Relaxed structures from a DFT study of C on Zn's site in MgZn3Se4 (P-43m)

They can include metastable forms and reference structures, such as a clean host or a free molecule. Learned potentials proposed many of the starting structures, and made any amorphous part.

A periodic cell (CMg6Se24Zn17, charge -4), relaxed in r2SCAN with forces of up to 0.13 eV/Å left:
48
Lattice="-5.7376 -5.7376 5.7376 -5.7376 5.7376 5.7376 -5.7376 0 -11.4751" pbc="T T T"
Se -7.218 1.567 -7.375
Se -10.051 -1.287 -7.037
Mg -5.87 0.032 -5.856
Zn -8.615 2.976 -5.902
Zn -8.587 -2.767 -5.842
Se -10.257 1.712 -4.738
Se -9.98 -4.241 -4.37
Se -7.285 -1.365 -4.301
Se -4.35 1.368 -4.257
Zn -9.317 0.164 -3.221
Zn -11.512 2.915 -3.089
Zn -5.805 -2.801 -2.99
Mg -11.35 -2.457 -2.95
Zn -2.94 -0.042 -2.818
C -10.317 -0.934 -2.003
Se -7.359 1.673 -1.75
Se -13.001 1.59 -1.628
Se -10.079 4.354 -1.612
Se -4.436 -1.43 -1.459
Se -8.946 -1.17 -0.622
Mg -11.335 0.038 -0.45
Mg -6.341 -0.119 -0.223
Zn -8.678 2.93 -0.126
Zn -8.347 -3.184 0.299
Se -12.87 -1.329 1.206
Se -4.52 1.398 1.295
Se -1.607 -1.353 1.399
Se -10.074 1.538 1.369
Se -7.287 4.304 1.422
Se -7.043 -1.565 1.785
Zn -11.532 -2.726 2.733
Zn -14.322 -0.008 2.699
Zn -8.602 0.08 2.836
Zn -3.065 0.053 2.849
Zn -5.837 2.82 2.831
Zn -5.538 -2.849 3.127
Se -10.038 -1.459 4.188
Se -12.9 1.369 4.189
Se -7.253 -4.299 4.288
Se -7.247 1.492 4.266
Zn -8.646 2.888 5.633
Mg -11.459 -0.031 5.711
Zn -8.694 -2.881 5.795
Se -7.268 -1.346 6.935
Se -10.075 1.538 7.162
Zn -8.556 0.021 8.402
Se -10.048 -1.367 9.815
Mg -11.469 -0.006 11.441

A periodic cell (CMg6Se24Zn17, charge -2, atomic moments summing to 1.1 μB), relaxed in r2SCAN with forces of up to 0.15 eV/Å left:
48
Lattice="-5.7376 -5.7376 5.7376 -5.7376 5.7376 5.7376 -5.7376 0 -11.4751" pbc="T T T"
Se -7.23 1.585 -7.328
Se -10.084 -1.284 -7.093
Zn -8.647 -2.778 -5.894
Mg -5.841 0.047 -5.867
Zn -8.714 2.897 -5.837
Se -10.247 1.542 -4.588
Se -10 -4.193 -4.348
Se -7.292 -1.39 -4.321
Se -4.338 1.406 -4.277
Zn -8.98 0.098 -3.194
Mg -11.569 -2.531 -3.091
Zn -11.511 2.904 -3.068
Zn -5.789 -2.777 -2.946
Zn -2.899 -0.026 -2.855
C -10.406 -1.013 -2.086
Se -7.316 1.532 -1.655
Se -13.019 1.554 -1.634
Se -10.071 4.32 -1.589
Se -4.346 -1.439 -1.482
Se -9.239 -1.194 -0.687
Mg -11.515 0.051 -0.304
Mg -5.88 0.061 -0.086
Zn -8.673 2.9 -0.109
Zn -8.273 -3.216 0.33
Se -12.96 -1.394 1.277
Se -1.563 -1.372 1.393
Se -10.121 1.543 1.368
Se -4.371 1.505 1.387
Se -7.275 4.301 1.386
Se -7.09 -1.463 1.607
Zn -14.379 0.018 2.737
Zn -11.558 -2.777 2.762
Zn -8.626 0.136 2.841
Zn -2.993 0.017 2.865
Zn -5.849 2.87 2.852
Zn -5.584 -2.791 3.016
Se -10.053 -1.449 4.14
Se -7.238 -4.244 4.222
Se -12.919 1.425 4.193
Se -7.202 1.468 4.246
Zn -8.591 2.846 5.637
Mg -5.758 -5.687 5.695
Zn -8.656 -2.827 5.717
Mg -11.446 -0.021 5.69
Se -7.299 -1.245 6.857
Se -10.084 1.547 7.146
Zn -8.631 -0.012 8.405
Se -10.065 -1.38 9.887

A periodic cell (CMg6Se24Zn17, charge -2, atomic moments summing to 1.1 μB), relaxed in r2SCAN with forces of up to 0.11 eV/Å left:
48
Lattice="-5.7376 -5.7376 5.7376 -5.7376 5.7376 5.7376 -5.7376 0 -11.4751" pbc="T T T"
Se -7.175 -1.383 -10
Zn -8.698 -0.183 -8.481
Se -7.219 1.381 -7.368
Se -10.07 -1.622 -7.117
Se -10.198 4.281 -6.991
Mg -5.738 -0.005 -5.872
Zn -8.644 2.756 -5.909
Zn -8.564 -2.909 -5.608
Mg -12.273 -4.445 -4.606
Se -7.109 -1.441 -4.257
Se -10.015 1.362 -4.339
Se -9.842 -4.309 -4.198
Se -12.672 -1.222 -3.39
Zn -11.454 2.83 -2.962
Zn -5.713 2.754 -2.98
Zn -2.861 -0.146 -2.906
Zn -8.628 -0.066 -2.84
Zn -14.604 0.086 -2.507
Se -7.151 1.416 -1.49
Se -9.96 4.187 -1.507
Se -4.252 -1.565 -1.447
Se -9.898 -1.543 -1.438
Se -12.889 1.531 -1.393
Zn -8.529 -2.896 -0.04
Mg -11.391 -0.091 -0.049
Mg -5.714 -0.058 0.011
Zn -8.568 2.805 -0.035
Se -9.939 -4.374 1.404
Se -12.901 -1.604 1.368
Se -7.147 -1.538 1.513
Se -9.969 1.418 1.461
Se -4.246 1.408 1.467
Se -7.152 4.136 1.473
Zn -14.288 -0.127 2.78
Zn -5.775 -3.011 2.937
Zn -8.566 -0.038 2.866
Zn -11.466 2.797 2.862
Zn -5.628 2.817 2.973
Se -7.174 -4.523 4.234
Se -10.045 -1.518 4.187
Se -12.869 1.352 4.269
Se -7.165 1.343 4.351
Zn -8.623 -2.965 5.489
Mg -11.428 -0.075 5.784
Zn -8.496 2.871 5.782
Mg -5.894 -0.318 5.884
C -7.134 -2.235 6.589
Se -9.962 1.433 7.23

A periodic cell (CMg12Se48Zn35, charge +2), relaxed in r2SCAN:
96
Lattice="5.7376 11.4751 5.7376 5.7376 5.7376 -11.4751 -5.7376 11.4751 -5.7376" pbc="T T T"
Se 1.228 18.944 -15.508
Zn 2.848 17.21 -14.23
Se 4.206 24.377 -12.961
Se 1.455 15.715 -12.92
Mg 0.015 11.482 -11.461
Zn -2.835 14.372 -11.497
Mg 0.06 17.273 -11.511
Zn 2.867 19.99 -11.452
Mg 5.682 5.803 -11.435
Zn 2.898 14.347 -11.435
Se -1.431 15.801 -10.052
Se 1.515 12.918 -9.97
Se 7.183 13.006 -10.021
Se 4.271 15.786 -9.999
Se 1.45 18.691 -9.971
Se 4.232 21.478 -10.046
Se 4.519 9.807 -9.771
Zn -0.039 8.635 -8.598
C 5.744 8.634 -8.601
Zn -2.903 11.506 -8.597
Zn 0.005 14.376 -8.6
Zn 5.742 14.416 -8.598
Zn 2.885 17.234 -8.574
Zn 0.009 20.103 -8.559
Zn 5.742 20.093 -8.6
Zn 2.856 22.951 -8.62
Zn 5.737 25.788 -8.607
Zn 2.899 11.523 -8.477
Se 4.52 7.473 -7.437
Se 6.969 9.802 -7.434
Se 1.445 10.047 -7.202
Se -1.528 12.997 -7.175
Se 4.291 13.018 -7.181
Se 1.464 15.771 -7.197
Se 7.213 15.787 -7.199
Se 4.265 18.724 -7.19
Se 1.475 21.504 -7.191
Se 7.258 21.491 -7.172
Se 4.274 24.406 -7.212
Mg 0.031 5.774 -5.771
Mg 5.692 11.468 -5.77
Zn 8.581 14.34 -5.759
Zn -2.879 14.497 -5.773
Zn 8.625 19.994 -5.766
Zn -2.901 8.634 -5.725
Zn 2.881 8.771 -5.715
Mg -0.037 11.526 -5.718
Zn 2.858 14.403 -5.706
Mg 5.732 17.245 -5.741
Mg 0.021 17.255 -5.724
Zn 2.861 20.112 -5.703
Se 1.521 7.265 -4.329
Se 7.196 12.922 -4.31
Se 1.47 12.969 -4.274
Se 10.025 15.721 -4.291
Se -1.455 15.755 -4.264
Se 4.283 15.783 -4.258
Se 7.204 18.726 -4.259
Se 4.295 10.048 -4.228
Se -1.527 10.067 -4.25
Se 1.461 18.721 -4.233
Se 4.258 21.523 -4.244
Zn 8.641 17.234 -2.99
Zn -2.839 5.748 -2.871
Zn 2.917 5.8 -2.904
Zn 0.007 8.639 -2.873
Zn 2.872 11.535 -2.85
Zn 0.04 14.369 -2.859
Zn 5.772 14.379 -2.888
Zn 2.88 17.249 -2.86
Zn -0.027 20.105 -2.84
Se 1.47 4.329 -1.529
Se 4.275 7.23 -1.452
Se 1.472 10.041 -1.482
Se -1.462 12.966 -1.481
Se 4.299 12.991 -1.476
Se 1.484 15.768 -1.47
Se 7.284 15.817 -1.502
Se -1.442 7.204 -1.44
Se 4.26 18.726 -1.449
Se 1.431 21.544 -1.419
Mg 0.053 5.732 0.023
Zn 2.881 8.659 -0.014
Mg 0.014 11.496 0.004
Mg 5.742 11.505 -0.002
Zn 2.886 14.371 -0.004
Mg -0.01 17.215 -0.012
Se 7.225 12.986 1.444
Se 4.294 15.787 1.438
Se 4.277 10.03 1.466
Se 1.472 12.977 1.462
Se 1.469 18.672 1.47
Zn 2.845 5.766 2.744
Zn 2.858 11.487 2.836
Zn 5.75 14.376 2.813
Se 4.295 12.96 4.227

A periodic cell (CMg12Se48Zn35), relaxed in r2SCAN:
96
Lattice="5.7376 11.4751 5.7376 5.7376 5.7376 -11.4751 -5.7376 11.4751 -5.7376" pbc="T T T"
Se 1.394 18.778 -15.661
Zn 2.872 11.468 -14.339
Zn 2.833 17.237 -14.333
Se 4.276 12.926 -12.925
Se 1.458 15.736 -12.937
Se 4.257 24.409 -12.94
Mg 0.003 11.47 -11.466
Zn -2.856 14.345 -11.479
Zn 2.867 14.339 -11.47
Mg -0.003 17.244 -11.501
Zn 2.845 20.09 -11.497
Mg 5.737 5.769 -11.439
Zn 2.905 8.606 -11.433
Mg 5.743 11.446 -11.441
Se 1.484 12.926 -9.996
Se 7.204 12.952 -10.001
Se 4.269 15.748 -10.007
Se -1.46 15.756 -10.013
Se 1.462 18.69 -10.01
Se 4.263 21.481 -10.015
Se 7.207 24.417 -10
Se 4.361 9.926 -9.897
Zn 2.901 5.764 -8.596
C 5.738 8.594 -8.601
Zn 2.891 11.446 -8.587
Zn -2.875 11.472 -8.599
Zn 8.582 11.457 -8.6
Zn 0.001 14.341 -8.602
Zn 5.734 14.349 -8.605
Zn 2.866 17.216 -8.614
Zn 8.607 17.209 -8.602
Zn 0 20.078 -8.6
Zn 5.739 20.083 -8.601
Zn 2.868 22.943 -8.61
Zn 5.731 25.812 -8.605
Se 4.343 7.304 -7.281
Se 7.129 9.931 -7.29
Se 1.458 10.003 -7.206
Se 4.277 12.945 -7.202
Se -1.488 12.953 -7.192
Se 1.474 15.749 -7.206
Se 7.201 15.749 -7.202
Se 4.268 18.681 -7.202
Se 1.471 21.482 -7.204
Se 7.227 21.474 -7.185
Se 4.272 24.409 -7.205
Zn 2.889 8.614 -5.757
Mg 5.743 11.448 -5.759
Mg 0.005 5.736 -5.743
Zn -2.874 8.61 -5.733
Mg -0.005 11.478 -5.734
Zn 2.873 14.342 -5.739
Zn 8.6 14.345 -5.739
Zn -2.893 14.355 -5.71
Mg 0.001 17.214 -5.732
Mg 5.739 17.217 -5.732
Zn 2.865 20.078 -5.735
Se 1.478 7.211 -4.286
Se -1.489 10.024 -4.26
Se 4.275 10.006 -4.262
Se 1.473 12.943 -4.273
Se 7.208 12.929 -4.284
Se -1.467 15.748 -4.258
Se 4.269 15.746 -4.265
Se 10.003 15.74 -4.266
Se 1.467 18.687 -4.259
Se 7.206 18.683 -4.259
Se 4.262 21.479 -4.262
Zn 2.866 5.736 -2.87
Zn -0.006 8.603 -2.873
Zn 2.869 11.471 -2.87
Zn 0.004 14.339 -2.874
Zn 5.751 14.341 -2.878
Zn 2.863 17.208 -2.865
Zn -0.009 20.086 -2.86
Zn 5.729 20.075 -2.866
Se 1.464 4.266 -1.476
Se 4.269 7.206 -1.466
Se 1.466 10.007 -1.471
Se 4.283 12.942 -1.474
Se -1.467 12.95 -1.468
Se 1.468 15.739 -1.468
Se 7.227 15.752 -1.475
Se 4.263 18.681 -1.464
Se 1.458 21.495 -1.45
Zn 2.865 8.607 -0.003
Mg 0.002 11.48 0.002
Mg 5.745 11.477 0.004
Zn 2.874 14.339 -0.009
Mg 0.002 17.213 0.001
Se 4.268 10.011 1.467
Se 1.474 12.951 1.471
Se 7.216 12.951 1.466
Se 4.268 15.744 1.463
Zn 5.737 14.343 2.859
Se 4.273 12.948 4.27

A periodic cell (CMg12Se48Zn35, charge -2, atomic moments summing to 1.1 μB), relaxed in r2SCAN with forces of up to 0.11 eV/Å left:
96
Lattice="5.7376 11.4751 5.7376 5.7376 5.7376 -11.4751 -5.7376 11.4751 -5.7376" pbc="T T T"
Zn 0.036 14.383 -14.366
Se 1.491 15.769 -12.949
Zn 2.966 14.292 -11.562
Mg 0.038 11.508 -11.484
Zn -2.837 14.381 -11.465
Mg 0.008 17.252 -11.502
Zn 2.925 8.703 -11.429
Zn 3.053 19.879 -11.216
Se 4.298 10.242 -10.248
Se 1.489 12.989 -10.034
Se 4.288 15.745 -10.017
Se -1.457 15.795 -10.014
Se 1.479 18.576 -9.873
Se 4.341 21.503 -9.945
Mg 5.77 8.816 -8.831
Zn 2.911 11.423 -8.719
Zn 5.861 14.299 -8.732
Zn 0.011 14.355 -8.659
Zn 2.886 5.778 -8.6
Zn 0.026 8.611 -8.613
Zn 5.818 20.094 -8.557
Zn 2.889 22.981 -8.591
Zn 2.938 17.133 -8.547
C 7.306 10.261 -8.141
Se 4.296 7.252 -7.251
Se -1.441 12.942 -7.265
Se 4.293 12.959 -7.273
Se 1.486 10.026 -7.227
Se 1.482 15.717 -7.201
Se 7.217 15.763 -7.243
Se 4.302 18.685 -7.198
Se 1.479 21.506 -7.218
Se 7.234 21.521 -7.213
Se 4.294 24.456 -7.211
Se 6.946 9.695 -6.428
Zn -2.878 14.423 -5.885
Zn 2.868 8.595 -5.758
Mg 0.002 11.481 -5.766
Zn 2.895 14.317 -5.774
Zn 8.634 14.363 -5.807
Mg 0.03 17.252 -5.803
Zn 2.895 20.1 -5.754
Mg -0.001 5.767 -5.703
Mg 5.771 17.209 -5.739
Mg 5.574 11.652 -5.556
Se -4.181 12.926 -4.372
Se -1.401 15.756 -4.388
Se 1.48 7.228 -4.264
Se -1.452 10.007 -4.294
Se 1.465 12.965 -4.291
Se 4.271 15.751 -4.284
Se 10.01 15.764 -4.292
Se 1.481 18.705 -4.293
Se 7.22 18.698 -4.287
Se 4.299 21.495 -4.293
Se 4.195 10.019 -4.201
Se 7.241 13.019 -4.239
Zn -2.868 11.475 -2.912
Zn -0.012 14.401 -2.917
Zn 2.87 17.229 -2.888
Zn -0.033 20.07 -2.878
Zn 2.877 22.963 -2.909
Zn 0.094 2.976 -2.786
Zn 2.801 5.696 -2.807
Zn -2.791 5.842 -2.816
Zn -0.063 8.55 -2.819
Zn 5.716 8.603 -2.849
Zn 2.807 11.511 -2.839
Zn 5.749 14.399 -2.838
Se -1.539 18.634 -1.563
Se 4.251 7.237 -1.474
Se 1.433 10.045 -1.496
Se -1.458 12.969 -1.488
Se 4.269 12.977 -1.473
Se 1.472 15.763 -1.482
Se 7.218 15.79 -1.453
Se 4.274 18.692 -1.481
Se 1.467 21.481 -1.512
Se 1.38 4.408 -1.358
Se -1.348 7.12 -1.387
Zn 2.81 8.641 0.008
Mg -0.001 11.481 -0.005
Mg 5.752 11.514 0.001
Zn 2.886 14.387 0.021
Mg -0.026 17.247 -0.05
Zn 2.858 20.101 -0.014
Se 1.322 7.217 1.173
Se 4.286 10.034 1.445
Se 1.461 18.69 1.44
Se 1.482 12.956 1.459
Se 7.218 12.986 1.458
Se 4.277 15.764 1.486
Zn 2.759 5.84 2.491
Zn 2.916 11.508 2.873
Se 4.28 12.985 4.264
Mg 5.752 11.494 5.702

A periodic cell (CMg12Se48Zn35, charge -3, atomic moments summing to 0.5 μB), relaxed in r2SCAN:
96
Lattice="5.7376 11.4751 5.7376 5.7376 5.7376 -11.4751 -5.7376 11.4751 -5.7376" pbc="T T T"
Mg 0.023 17.255 -17.165
Zn 2.862 11.573 -14.32
Zn 2.849 17.202 -14.346
Se 1.442 15.722 -12.954
Se 2.543 21.725 -12.062
Zn 2.915 14.269 -11.556
Mg 5.374 22.859 -11.573
Mg 0.014 11.476 -11.464
Mg -0.031 17.178 -11.482
Zn -2.855 14.352 -11.434
Zn 2.972 8.687 -11.334
Zn 3.106 19.696 -11.037
Se 4.326 10.23 -10.168
Se 7.067 24.325 -10.092
Se 1.454 12.974 -10.002
Se 4.227 15.75 -10.019
Se -1.49 15.761 -9.964
Se 7.235 18.645 -9.973
Se 1.407 18.512 -9.847
Se 4.465 21.362 -9.689
Zn 8.094 11.64 -8.893
Zn 2.928 11.45 -8.684
Zn 5.775 14.302 -8.722
Zn 2.901 5.768 -8.564
Zn 0.003 8.608 -8.57
Mg 5.798 8.963 -8.58
Zn -2.864 11.495 -8.593
Zn -0.009 14.335 -8.602
Zn 8.651 17.203 -8.555
Zn 2.876 22.925 -8.617
Zn 5.737 25.79 -8.635
Zn 2.881 17.092 -8.502
Zn 5.915 19.976 -8.378
C 7.025 10.463 -7.715
Se 4.311 7.249 -7.189
Se 1.476 10.026 -7.196
Se -1.469 12.946 -7.194
Se 4.292 12.951 -7.226
Se 7.177 15.743 -7.213
Se 10.01 18.703 -7.161
Se 1.457 21.478 -7.196
Se 4.255 24.419 -7.186
Se 1.432 15.703 -7.121
Se 4.279 18.607 -7.116
Se 7.287 21.494 -7.114
Mg 5.904 11.365 -6.002
Zn 8.618 14.333 -5.772
Zn -2.921 14.42 -5.794
Mg -0.01 5.741 -5.693
Zn 2.862 8.591 -5.722
Mg -0.019 11.46 -5.729
Zn 2.892 14.29 -5.737
Mg -0.067 17.211 -5.694
Mg 5.76 17.161 -5.658
Zn 2.859 20.066 -5.722
Se 4.352 10.042 -4.363
Se -1.499 9.982 -4.276
Se 7.19 12.937 -4.282
Se 1.426 12.97 -4.268
Se 9.994 15.755 -4.264
Se 1.449 18.687 -4.255
Se 4.263 21.478 -4.259
Se 1.462 7.221 -4.244
Se -4.238 12.982 -4.237
Se 4.239 15.727 -4.219
Se -1.569 15.793 -4.243
Se 7.214 18.683 -4.23
Zn 2.911 11.507 -2.96
Zn 5.698 8.62 -2.864
Zn 5.78 14.344 -2.858
Zn -0.1 14.396 -2.861
Zn -0.022 20.142 -2.867
Zn 0.055 2.956 -2.759
Zn 2.773 5.689 -2.769
Zn -0.078 8.557 -2.802
Zn 2.814 17.203 -2.829
Se 1.514 10.049 -1.581
Se -1.561 18.763 -1.635
Se 4.256 7.224 -1.468
Se 4.254 12.978 -1.476
Se 1.47 21.506 -1.455
Se -1.41 7.113 -1.414
Se -1.421 12.844 -1.423
Se 1.387 15.754 -1.428
Se 7.218 15.762 -1.437
Se 4.244 18.672 -1.446
Se 1.354 4.384 -1.332
Zn 2.837 8.662 -0.021
Mg 0.075 11.388 0.014
Mg 5.742 11.526 -0.01
Zn 2.848 14.376 0.035
Zn 2.795 20.041 0.044
Se 1.222 7.327 1.083
Se 4.282 10.062 1.433
Se 7.195 12.967 1.492
Se 4.252 15.749 1.5

A periodic cell (CMg12Se48Zn35, charge -1, atomic moments summing to 0.5 μB), relaxed in r2SCAN:
96
Lattice="5.7376 11.4751 5.7376 5.7376 5.7376 -11.4751 -5.7376 11.4751 -5.7376" pbc="T T T"
Zn 2.83 11.502 -14.296
Zn -0.029 14.395 -14.299
Zn 2.854 22.918 -14.223
Se 1.507 15.768 -12.947
Se 4.317 18.695 -12.867
Se 4.276 24.467 -12.903
Se 4.304 12.83 -12.822
Mg 0.009 17.354 -11.65
Zn 2.819 20.185 -11.554
Zn 2.875 14.335 -11.476
Mg -0.083 11.502 -11.42
Mg 5.758 17.207 -11.434
Mg 5.711 22.986 -11.422
Mg 5.768 11.284 -11.313
Mg 5.365 6.439 -10.752
Se -1.446 15.838 -10.104
Se 1.436 18.725 -10.052
Se 1.489 12.923 -10.009
Se 7.191 12.909 -9.96
Se 4.252 15.745 -9.99
Se 7.198 18.685 -9.951
Se 4.229 21.504 -9.985
Se 7.177 24.458 -9.953
Se 4.113 9.775 -9.837
C 4.515 7.92 -9.273
Zn 0.008 14.393 -8.684
Zn 5.716 14.328 -8.599
Zn 2.816 17.241 -8.642
Zn 8.609 17.205 -8.556
Zn 5.679 20.09 -8.606
Zn 2.842 22.978 -8.583
Zn 2.79 11.465 -8.488
Se 4.095 7.357 -7.424
Se 7.136 9.967 -7.278
Se -1.424 12.969 -7.3
Se 1.315 10.031 -7.185
Se 4.25 12.933 -7.173
Se 7.172 15.741 -7.182
Se 1.442 15.769 -7.219
Se 4.197 18.7 -7.212
Se 9.944 18.728 -7.155
Se 1.414 21.504 -7.207
Se 7.091 21.534 -7.202
Se 4.222 24.459 -7.169
Mg 5.813 11.447 -5.771
Mg 5.625 17.18 -5.763
Zn 8.409 20.062 -5.779
Zn 2.819 2.89 -5.688
Zn 2.77 8.716 -5.749
Mg -0.11 11.511 -5.688
Zn -2.736 14.313 -5.732
Zn 2.819 14.343 -5.739
Zn 8.613 14.37 -5.705
Mg 0.018 17.26 -5.709
Zn 2.812 20.106 -5.726
Se 1.489 7.193 -4.279
Se 4.244 10.04 -4.292
Se 1.423 12.953 -4.258
Se 7.03 18.66 -4.274
Se -1.42 9.902 -4.225
Se -3.948 13.013 -4.186
Se 7.176 12.974 -4.244
Se 4.193 15.74 -4.243
Se -1.422 15.815 -4.239
Se 9.935 15.781 -4.186
Se 1.436 18.75 -4.212
Se 4.161 21.523 -4.231
Zn 2.875 5.727 -2.858
Zn 5.702 8.614 -2.89
Zn -2.74 11.465 -2.883
Zn 2.824 11.471 -2.872
Zn 5.661 14.318 -2.854
Zn 8.392 17.144 -2.853
Zn 5.601 20.081 -2.87
Zn -0.027 2.883 -2.807
Zn 0.01 8.514 -2.802
Zn -0.025 14.371 -2.829
Zn 2.81 17.239 -2.843
Zn 0.042 20.205 -2.727
Zn 2.737 22.933 -2.745
Se 4.26 7.216 -1.457
Se 1.508 4.242 -1.436
Se 1.461 9.979 -1.443
Se 4.205 12.929 -1.441
Se 7.068 15.717 -1.396
Se 1.442 15.768 -1.418
Se 4.169 18.719 -1.42
Se 1.292 21.675 -1.26
Zn 2.851 8.58 0.044
Mg 5.696 11.484 0.034
Zn 2.831 14.353 0.036
Mg 5.644 17.254 0.045
Zn 2.742 20.192 0
Se 4.251 10.001 1.509
Se 7.158 12.961 1.509
Se 4.224 15.757 1.523

A periodic cell (CMg12Se48Zn35, charge +1, atomic moments summing to 0.6 μB), relaxed in r2SCAN:
96
Lattice="5.7376 11.4751 5.7376 5.7376 5.7376 -11.4751 -5.7376 11.4751 -5.7376" pbc="T T T"
Se 1.494 15.736 -12.995
Se 4.183 24.331 -12.981
Se 4.307 12.861 -12.903
Mg 0.08 17.284 -11.583
Zn 2.895 14.339 -11.518
Zn 2.85 19.946 -11.477
Mg 5.718 22.942 -11.493
Se -1.422 15.801 -10.112
Se 4.207 21.464 -10.071
Se 1.503 12.925 -10.049
Se 7.161 12.992 -10.022
Se 4.254 15.762 -10.025
Se 1.423 18.689 -9.982
Se 4.384 9.897 -9.694
Zn 0.022 14.365 -8.679
Zn 5.72 14.411 -8.59
Zn 2.856 17.208 -8.615
Zn 5.726 20.085 -8.628
Zn 2.861 22.935 -8.619
Zn 5.747 25.799 -8.615
Zn 2.822 11.549 -8.518
C 5.353 8.957 -8.278
Se 6.851 9.852 -7.379
Se 4.39 7.539 -7.348
Se -1.437 12.945 -7.289
Se 1.428 10.036 -7.205
Se 4.257 13.01 -7.187
Se 1.452 15.748 -7.225
Se 7.216 15.77 -7.201
Se 4.253 18.698 -7.233
Se 1.462 21.495 -7.205
Se 7.261 21.462 -7.193
Se 4.285 24.39 -7.234
Mg -5.624 11.477 -5.759
Zn -2.882 14.222 -5.767
Zn 8.61 14.325 -5.766
Mg 5.714 17.227 -5.76
Zn 8.628 19.969 -5.77
Mg 5.753 22.928 -5.754
Zn 2.902 25.805 -5.766
Zn 2.83 8.728 -5.691
Mg -0.042 11.502 -5.72
Mg 5.673 11.513 -5.727
Zn 2.845 14.391 -5.711
Mg -0.027 17.2 -5.746
Zn 2.841 20.072 -5.741
Se 1.514 7.194 -4.31
Se -1.437 9.935 -4.278
Se -4.258 12.94 -4.287
Se 7.216 12.934 -4.293
Se 1.448 12.972 -4.268
Se -1.507 15.709 -4.299
Se 10.063 15.729 -4.332
Se 4.276 15.766 -4.259
Se 1.449 18.665 -4.284
Se 7.192 18.703 -4.276
Se 4.267 21.467 -4.302
Se 4.259 10.053 -4.229
Zn -2.878 11.462 -3.006
Zn 8.631 17.196 -3.043
Zn 2.902 5.712 -2.899
Zn 0.023 8.549 -2.86
Zn -0.024 14.367 -2.862
Zn 5.778 14.378 -2.883
Zn 2.85 17.217 -2.877
Zn -0.048 20.033 -2.887
Zn 5.696 20.096 -2.859
Zn 2.871 22.927 -2.894
Zn 5.712 8.635 -2.831
Zn 2.853 11.536 -2.846
Se 1.501 4.243 -1.492
Se 4.252 7.205 -1.474
Se 1.458 10.02 -1.487
Se -1.5 12.934 -1.514
Se 4.296 12.986 -1.475
Se 1.456 15.751 -1.474
Se 7.302 15.794 -1.512
Se 4.268 18.668 -1.481
Se 1.467 21.424 -1.521
Zn 2.857 8.627 -0.027
Mg -0.014 11.494 -0.019
Mg 5.732 11.487 0.001
Zn 2.865 14.359 -0.018
Mg 5.768 17.21 -0.038
Zn 2.865 20.063 -0.015
Mg 0.079 5.651 0.05
Se 7.229 12.952 1.442
Se 4.292 15.749 1.435
Se 4.258 10.006 1.459
Se 1.467 12.961 1.454
Se 1.464 18.657 1.458
Zn 2.802 5.715 2.712
Zn 2.866 11.486 2.846
Zn 5.752 14.354 2.835
Zn 2.892 17.201 2.843
Se 4.323 12.921 4.253

A periodic cell (CMg12Se48Zn35), relaxed in r2SCAN:
96
Lattice="5.7376 11.4751 5.7376 5.7376 5.7376 -11.4751 -5.7376 11.4751 -5.7376" pbc="T T T"
Se 1.368 18.94 -15.492
Zn 2.865 11.496 -14.306
Zn 2.835 17.246 -14.233
Zn 2.848 22.942 -14.231
Se 4.316 12.898 -12.883
Se 1.473 15.703 -12.917
Se 4.266 18.721 -12.906
Mg 0.035 17.294 -11.578
Mg 5.731 17.224 -11.473
Zn 2.835 20.216 -11.502
Mg 5.731 22.976 -11.453
Mg 5.781 11.377 -11.394
Mg -0.026 11.484 -11.42
Zn 2.899 14.317 -11.44
Mg 5.541 6.039 -11.181
Se -1.424 15.806 -10.054
Se 1.522 12.892 -9.959
Se 7.21 12.932 -9.983
Se 4.263 15.757 -9.996
Se 1.466 18.72 -10.039
Se 7.187 18.7 -10.002
Se 4.273 21.517 -9.974
Se 7.209 24.436 -9.983
Se 4.394 9.694 -9.901
C 5.013 7.745 -9.463
Zn 5.732 14.342 -8.613
Zn 0 14.357 -8.605
Zn 2.841 17.241 -8.626
Zn 8.58 17.21 -8.613
Zn 5.719 20.093 -8.596
Zn 2.873 22.982 -8.581
Zn 5.718 25.801 -8.595
Zn 2.912 11.42 -8.507
Zn -2.958 11.494 -8.524
Se 4.384 7.311 -7.524
Se 1.409 10.01 -7.211
Se 7.168 10.001 -7.238
Se 4.291 12.938 -7.181
Se -1.521 12.999 -7.168
Se 7.186 15.749 -7.201
Se 1.459 15.766 -7.206
Se 4.228 18.705 -7.198
Se 1.45 21.501 -7.209
Se 7.175 21.512 -7.179
Se 4.259 24.437 -7.155
Zn 2.89 8.707 -5.784
Zn 8.562 20.071 -5.761
Zn 2.858 2.911 -5.715
Mg -0.044 5.796 -5.734
Zn -2.962 8.704 -5.734
Mg -0.048 11.505 -5.718
Mg 5.835 11.473 -5.746
Zn 2.853 14.349 -5.744
Zn 8.59 14.339 -5.739
Zn -2.89 14.468 -5.715
Mg 5.697 17.217 -5.749
Mg 0.011 17.254 -5.712
Zn 2.835 20.11 -5.72
Se 1.508 7.251 -4.325
Se 4.291 10.033 -4.289
Se 1.454 12.95 -4.274
Se 4.232 15.766 -4.262
Se 7.16 18.678 -4.271
Se -1.523 10.058 -4.229
Se 7.2 12.982 -4.227
Se 9.972 15.71 -4.238
Se -1.461 15.798 -4.244
Se 1.437 18.748 -4.221
Se 4.205 21.525 -4.22
Zn 2.901 5.775 -2.897
Zn -0.012 8.615 -2.866
Zn 5.738 8.609 -2.881
Zn 2.858 11.48 -2.881
Zn -0.016 14.354 -2.871
Zn 5.71 14.374 -2.856
Zn 2.835 17.249 -2.857
Zn 8.563 17.183 -2.878
Zn 5.678 20.073 -2.891
Zn 0 20.191 -2.791
Se 1.473 4.298 -1.518
Se 4.271 7.221 -1.467
Se 1.46 10.011 -1.473
Se 4.246 12.955 -1.47
Se 1.445 15.762 -1.463
Se -1.45 18.724 -1.45
Se 7.166 15.776 -1.434
Se 4.203 18.747 -1.439
Se 1.326 21.657 -1.314
Zn 2.848 8.599 0.007
Mg 5.719 11.49 0.001
Zn 2.846 14.36 -0.001
Se 4.245 10.021 1.465
Se 7.193 12.967 1.467
Se 4.243 15.78 1.467
Zn 5.714 14.361 2.841
Se 4.23 12.977 4.224
